According to DFT-r2SCAN, substitutional Cu on the Al sublattice at the Σ7 (321)/[-111] STGB in CsCl-type RuAl (substitutional at the most compressed Al site, one solute per 1.00 nm²) (remark: not checked against measurements) has an energy of the segregated solute minus that of the solute on a substitutional site in bulk RuAl of -0.26 eV. According to DFT-PBEsol, Al replacing Ru at the coincidence interface of RuAl(110) with O-terminated α-quartz SiO2(0001) (interface area per antisite atom 1.26 nm², commensurate at 10:6 surface cells, 0° twist, SiO2 strains 1.1% / -1%) (remark: not checked against measurements; an idealized interface, with no sites tried inside the SiO2; the partner has distorted; the interface was relaxed in a higher electronic state) has a segregation energy at the most stable site, relative to a substitutional site in bulk RuAl (negative = favorable segregation) of -2.08 eV.